First-principles data

Formula  Space group  Case  Method  Remark  Mean strain normal to the load axis [%]
In4NAs2Sb  No. 160  [0001] axis strained uniaxially by -1%  r²SCAN  -  0.293
MnFe3  R-3m  -1.2% uniaxial strain along [0001]  GGA-PBEsol  -  0.300
RaAs2O6  No. 162  [1-100] axis strained uniaxially by +2.4%  HSE  -  -0.692
Sr2FeIr4Ge3  No. 115  [110] axis strained uniaxially by +0.75%  GGA-PBEsol  -  -0.241
In7AlSb8  No. 25  [001] axis strained uniaxially by -3%  r²SCAN  doubtful: the cells may differ in a second way, such as a distortion that only some of them made, so their differences needn't come from the stated change  1.648
Ba2IrNiZn6  No. 166  [1-100] axis strained uniaxially by +1%  r²SCAN  -  -0.324
V2Pd3  No. 139  [110] axis strained uniaxially by +1.5%  r²SCAN  -  -0.586
LaGa2  P6/mmm  -2% uniaxial strain along [1-100]  r²SCAN  -  0.441
Ba2Pt3CuSn4  P-4m2  +3% uniaxial strain along [001]  r²SCAN  -  -1.008
CdMoN2  No. 186  [0001] axis strained uniaxially by -1.5%  r²SCAN  -  0.239
D019 Mn3Ge  -  [0001] axis strained uniaxially by -0.75%  r²SCAN  -  0.175
Zr2Mo2CrC5  R3m  +1% uniaxial strain along [0001]  r²SCAN  -  -0.246